Simulation summary

Within HSE06 hybrid DFT, Zn-on-Hf substitutional defect near the amorphous HfO2/amorphous InGaZnO4 heterointerface (1.3 Å from interface 2 in a-HfO2, coordinated by 6 O) (remark: one site in one model; includes a wider rearrangement of the stack; involves a charge at which the stack's own anions bond to each other; this method missed its lab check; includes rebonding) is found to have an offset ΔQ of the potential energy minima in the configuration coordinate diagram, 0/-2 of 14.2 amu^½ Å.
the aqueous Si–Sn oxidation reaction between H2O2 and the SiF3–SnH3 molecular cluster model of SiGeSn (explicit solvation by 3 extra waters, 1 molar etchant, oxidation in more than one elementary step) was studied in ωB97M-V/SMD//B3LYP-D4 (remark: this method missed its lab check), where its electronic energy ΔE of the first intermediate (an adduct) with the separated reactants as zero equals -26.4 kJ mol⁻¹, its Eel(TS2, Si–O forming) − Eel(separated reactants) equals -0.7 kJ mol⁻¹, its electronic energy of the second intermediate (adduct) relative to the isolated reactants equals -7.1 kJ mol⁻¹ and its electronic energy of the third transition state relative to the separated reactants (Sn-O forms, Si-Sn breaks, O-O breaks and H transfer) equals 4.2 kJ/mol.
Within optB88-vdW//rev-vdW-DF2, the reaction Ru(Me-amd)2(CO)2* → Ru(CH3NC(CH3)NCH2)(Me-amd)(CO)2* + H* on Ru(0001) precovered with 12.6 Si per nm² (1.59 nm² cell, Me-amd: N,N'-dimethylacetamidinate) (remark: the same calculation in rev-vdW-DF2 missed its lab check on clean surfaces' barriers; the layer has a lower arrangement that the search missed; the surface itself rearranges; the search may have missed a lower arrangement of the layer; the clean surface was searched harder than the layer; it binds differently on the clean surface; the clean surface's cell may differ in width) is found to have a transition-state destabilization relative to the clean surface, both energies referenced to the gas (positive = less stable) of 3.59 eV.
zinc blende GaN co-doped with 8.33% Ca and 4.17% Nb on the cation sites (stress-free, Ga42Ca4Nb2N48 SQS supercell, one configuration) was studied in DFT (PBEsol) (remark: the same calculation in HSE06 missed its lab check), where its calculated VBM–CBM gap (counting any defect levels) equals 1.0 eV.
a cell of 16 MgO formula units in the NaCl structure with 2 Be substituting for Mg ((111) epilayer with +2% biaxial strain, single SQS realization, P1 symmetry, pseudocubic lattice constants a ≤ b ≤ c) was studied in DFT-LDA (remark: the same calculation in r2SCAN+rVV10 missed its lab check; r2SCAN+rVV10 missed a lab check of how strain shifts anatase's soft mode), where its soft-mode share of the b-axis lattice permittivity equals 0.22.
Within HSE06 ΔSCF on r2SCAN+rVV10 geometries, a C atom (in C6H18N3Zr; bonded to 3 H and N; one of 6 alike) of the adsorbed product of the step O-H* + Zr(NMe2)4 → O-Zr(NMe2)3* + HNMe2 on hydroxylated monoclinic HfO2(-111), with 2.3 terminal OH, 2.3 bridging OH and 2.3 H2O per nm² (coverage 0.76 per nm²) (remark: not checked against measurements; the product may have lower forms) is found to have a shift in C 1s binding energy from C bonded to 3 H and N in gas-phase Zr(NMe2)4 (mean over 8 atoms) of -0.43 eV.
The reaction O(surface) + 2 HF(g) → 2 F(surface) + H2O(g) on rutile SnO2 with 4.7 substitutions per nm² (2 F for one O) on its originally clean (110) facet (1.29 nm^2 surface supercell) was studied in r2SCAN+rVV10 (remark: not checked against measurements; sensitive to the slab's thickness), where its average reaction energy from zero to this coverage equals -1.85 eV and its average ΔE of reaction over the coverage range from 3.1 per nm² to the present coverage equals -1.48 eV.
The Mn_Zr defect in monoclinic zirconium(IV) oxide (spin state with total moment 1 μB for defect charge +2 and 2 μB for defect charge +1) was studied in DD-r2SCAN (remark: the spin is unsure; may be a broken-symmetry spin state; such values missed their lab check), where its photoluminescence linewidth at 0 K for recombination of a conduction-band electron with the defect in charge state +2 equals 0.46 eV.
Within HSE06 hybrid DFT, a Si atom (bonded to 3 O at 1.62 to 1.63 Å and 1 Si at 2.40 Å; 1.2 Å from the defect's centre; 2.9 Å into the amorphous SiO2 from the interface) at an O vacancy (charge 0; 1.9 Å into the amorphous SiO2 from the interface) in a stack of orthorhombic-phase (100) Hf0.5Zr0.5O2 on top of a-SiO2 (remark: one small model of the interface; the alloy is an ordered stand-in) is found to have a ground-state intrinsic atomic orbital charge q_IAO of Si of 1.43 e.
Within PBEsol (partly with r2SCAN force constants) + T-matrix, the W_Zn defect in IGZO (R3m, rhombohedral) (modeled as ordered, charge state q = +4) (remark: not checked against measurements; the defect's scattering is probably a little low; a charged defect's resonance can depend on the cell's size; the real, disordered material conducts heat much less well) is found to have a lowest phonon scattering resonance frequency (sharp or broad) from phase-shift analysis of 2.2 THz.
Within optB88-vdW//rev-vdW-DF2, the reaction Cu(hfac)2(g) + 2 Al(CH3CH(CH2)CH3)3(g) → CuAl2(s) + 3/2 CF3CHCHC(CF3)O(g) + 6 CH3C(CH2)CH3(g) + 5/2 CO(g) + H2(g) + 3 HF(g) (hfac: hexafluoroacetylacetonate) (remark: this method missed its lab check, putting depositions too far uphill) is found to have a ZPE-uncorrected reaction energy (electronic energies only) of 4.66 eV, a free energy change of the reaction at 200 °C, 1 bar of each gas of -4.61 eV, a free energy change of the reaction at 300 °C, 1 bar of each gas of -6.36 eV and a free energy change of the reaction at 400 °C, 1 bar of each gas of -8.10 eV.
A Ga atom (bonded to 3 N at 1.85 to 1.87 Å; 0.0 Å from the defect's centre; 1.1 Å into the GaN from the interface at the Ga face (0001) of GaN) at a Ga dangling bond (backed by three N) (charge +1; 1.1 Å into the GaN from the interface at the Ga face (0001) of GaN) in a stack of SiO2 on polar-face GaN was studied in HSE06 hybrid DFT (remark: one small model of the interface), where its ground-state intrinsic atomic orbital charge q_IAO of Ga equals 0.98 e.
A Ga atom (bonded to 5 O; 3.83 Å from the defect) at an O vacancy (charge 0; the missing O was bonded to 2 In and 2 Ga; nearest metals In at 2.0 Å, Ga at 2.0 Å, Ga at 2.4 Å, In at 2.9 Å and In at 3.4 Å) in amorphous oxide of In and Ga in the atomic ratio 1:1 was studied in HSE06 on r2SCAN geometries (remark: such values missed their lab check; a learned potential made the glass), where its ⁷¹Ga quadrupole coupling constant (C_Q) equals 11.2 MHz.
An O atom (bonded to 2 In and 2 Ga; 2.63 Å from the defect) at an O vacancy holding two H (charge +2; as one H on metal and a hydroxyl; the missing O was bonded to 3 Ga; nearest metals Ga at 1.8 Å, Ga at 2.3 Å, Ga at 2.7 Å, Ga at 3.0 Å and Ga at 3.0 Å) in amorphous oxide of In and Ga in the atomic ratio 1:2 was studied in HSE06 on r2SCAN geometries (remark: such values missed their lab check; a learned potential made the glass), where its electric quadrupole coupling constant C_Q of the O-17 nucleus equals -1.06 MHz.
The band of the symmetric C-H stretch of CH3 bonded to Si (2 modes per cell) at the reacting site after the step O-H* + SiMe3(OEt) → O-SiMe2(OEt)* + CH4 on α-cristobalite SiO2(101) with 4.9 single silanols per nm² (1.6 nm² cell) was studied in rev-vdW-DF2 (remark: such values missed their lab check in r2SCAN+rVV10; the product may have lower forms), where its harmonic vibrational frequency (intensity-weighted average) equals 2939 1/cm.
Within RPBE//r2SCAN+rVV10, the etch step Cl2(g) → Cl (on 1 Ga) + Cl (on 1 Sb) (Cl2 breaking its Cl-Cl bond) on GaSb(110) (clean surface) (supercell cross-section 1.58 nm²) (remark: not checked against measurements) is found to have a relative energy of the product (separated reactants = 0) of -2.46 eV.
Within r2SCAN+rVV10, polar orthorhombic (Pca21) HfO2 with Y on 6.25% of the cation sites and V on 6.25% of the cation sites (no applied stress, one quasirandom Hf28Y2V2O64 supercell, single-domain homogeneous reversal by way of the T phase (P4_2/nmc)) (remark: the tetragonal structure is distorted) is found to have a volume per cation site at the transition state of 33.62 Å^3 and a calculated VBM–CBM gap (at the transition state) of 2.4 eV.
The Be_Ga–Va_As center in gallium monoarsenide (m = 1 μB (q = +1) and 0 μB (q = 0), metastable geometry for q = +1 and 0) was studied in HISS (remark: one charge is never the lowest (negative U); such values missed their lab check), where its vertical photoluminescence energy for electron capture at charge +1 equals 0.59 eV and its vertical optical transition energy for hole ionization at q = +1 equals 1.13 eV.
An O atom (neighbours Zn at 1.85 Å (which has 3 O), Zn at 1.94 Å (4 O), Zn at 1.99 Å (5 O), Zn at 2.48 Å (5 O)) in amorphous oxide of Ga and Zn in the atomic ratio 1:2 (melt-quench model no. 4, without defects, 1 eV smearing, energy calibration from the experimental ZnO peak position) was studied in r2SCAN with a full core hole (remark: such values missed their lab check; a learned potential made the glass), where its photon energy at which the O K-edge absorption cross section first reaches 0.25 Mb equals 531.50 eV, its intensity-weighted mean energy of the O K-edge absorption (528–548 eV) equals 538.63 eV, its O K-edge XANES peak energy (peak 1 of 4) equals 533.4 eV, its O K-edge NEXAFS peak energy (2nd peak out of 4) equals 535.0 eV, its O K-edge XANES peak position (peak 3 of 4) equals 539.5 eV and its O K-edge NEXAFS peak position (4th of 4) equals 542.1 eV.
a chlorine adatom on palladium (100) was studied in DFT (PBEsol) (remark: the same calculation in r2SCAN+rVV10 missed its lab check on barriers), where its activation energy for adatom hopping along the easiest direction equals 0.245 eV.
Within LAK on r2SCAN geometries, an O atom (bonded to 3 Ga; 3.53 Å from the defect) at interstitial H (charge +1; as a hydroxyl; nearest metals Ga at 2.3 Å, Ga at 2.4 Å, In at 2.8 Å, Ga at 2.9 Å and In at 3.0 Å) in amorphous In-Ga-Zn oxide (In:Ga:Zn = 1:2:1) (remark: such values missed their lab check; a learned potential made the glass; includes a lasting rearrangement of the glass) is found to have an electric quadrupole coupling constant C_Q of the O-17 nucleus of 5.31 MHz.
an adlayer of NH on Al/Cu-terminated η2-CuAl(001) (axes b < c < a) (1.23 nm² cell) was studied in rev-vdW-DF2 (remark: not checked against measurements; the surface itself rearranges; at best metastable in rev-vdW-DF2), where its average formation energy per adsorbate with respect to NH3 and H2 gases, 8.9 adsorbates/nm² equals -0.69 eV.
Within r2SCAN meta-GGA, B on Al's site next to interstitial H in wurtzite AlN (P63mc) (net spin 1 μB at charge 0 and 0 μB at charge -1, in a metastable form at charge 0) (remark: one charge is never the lowest (negative U)) is found to have a generalized coordinate change ΔQ, charge states 0/-1 of 1.16 amu^½ Å and a largest single-atom relaxation between charge states 0 and -1 of 0.13 Å.
Within r2SCAN + Landauer transport, fcc-Cu(111)/B/fcc-Cu(111) with an interfacial B areal density of 12 nm⁻² (written bottom/top, close-packed rows ∥, the two leads aligned with each other) (remark: this method missed its lab check on sharp joins of pure metals; an idealized interface; a lower structure may exist) is found to have a RA of 0.468 fΩ m², a mean electron reflectance of 34.3 % and a Landauer conductance per unit area of 0.7330 ×10¹⁵ S/m².
Interstitial Mo in 4H-SiC (P63mc) (4H polytype, charge +1, spin 1/2, about C3v symmetry, nucleus: Mo with 6 Si at 2.19 to 2.57 Å and 6 C at 2.19 to 2.31 Å, part of the defect and with the most spin) was studied in HSE06 hybrid DFT (remark: not checked against measurements), where its CQ(⁹⁵Mo) equals -4.07 MHz and its EFG asymmetry parameter η equals 0.00.
Fe solute in ditantalum carbide (P-3m1, trigonal) (Δμi ≤ 0 and vacancy E_f ≥ 0 as the only bounds on the rich limits, no limits from other compounds) was studied in RPBE on r2SCAN geometries (remark: the same calculation in r2SCAN missed its lab check), where its activation energy for Ta-vacancy-mediated diffusion at equilibrium under Ta-rich conditions, referenced to the most stable site equals 7.48 eV and its equilibrium activation energy Q for diffusion via Ta vacancies in the C-rich limit, measured from its lowest-energy site equals 6.49 eV.
The reaction AlMe2(OiPr) → AlMe(OiPr)* + Me* (dissociative adsorption) on Co(0001) clean surface (periodic surface cell, 0.84 nm²) was studied in rev-vdW-DF2//r2SCAN+rVV10 (remark: r2SCAN+rVV10 missed its lab check on barriers; a higher saddle may lie on the way; the saddle covers only a later part of the step; the saddle covers only part of the step), where its reverse barrier equals 0.22 eV.
The reaction Mg(tfac)2* → Mg vacancy + Mg(tfac)2(g) (tfac = trifluoroacetylacetonate) at a top Mg atom (originally bonded to 5 F) on MgF2(110) (1.58 nm² cell) was studied in r2SCAN+rVV10 (remark: not checked against measurements; a state may be metastable), where its energy to desorb the etch product equals 4.61 eV.
diffusion of the pair of substitutional Si and a vacancy on Ta sites along the Σ7 (21-30) twin boundary in WC-type TaN was studied in RPBE (remark: not checked against measurements), where its barrier height for diffusive migration along [0001] equals 3.49 eV and its barrier height for diffusive migration along [4-510] equals 5.42 eV.
the gas-phase dissociative ionization e⁻ + Co(MeCp)(chd) → Co(MeCp) + chd⁺ + 2 e⁻ (chd: 1,3-cyclohexadiene) was studied in PBE0-D3(BJ)//ωB97X-D3(BJ) (remark: not checked against measurements; the double hybrid and the other functionals disagree), where its thermochemical reaction threshold ΔE(0 K) equals 10.31 eV.
the reaction MoCp2* → Mo(cyclo[CCHCHCHCH])(Cp)* + H* on Si-terminated Mo5Si3(110) was studied in harmonic transition-state theory on rev-vdW-DF2 (remark: this method missed its lab check on barriers), where its log10(kf/s⁻¹) at 200 °C equals 10.9, its log10(kf/s⁻¹) at 300 °C equals 11.3, its log10(kf/s⁻¹) at 400 °C equals 11.6 and its log₁₀(k_−1/s⁻¹), reverse step, per site with θ = 1 for each reacting adsorbate, T = 300 °C equals 3.8.
Within rev-vdW-DF2//r2SCAN+rVV10, a-Si2N2O with NH2, OH and NH at 1.7, 3.4 and 3.4 per nm² respectively, after adsorption of 3.4 HF per nm² (1.18 nm^2 surface supercell) (remark: a rebuilt layer, which a real surface needn't reach; one patch of a glass that a learned potential made; the starting surface has a lower form) is found to have a vacuum-level shift ΔE_vac from the unmodified surface, with the slab-interior potential as reference of -0.21 eV.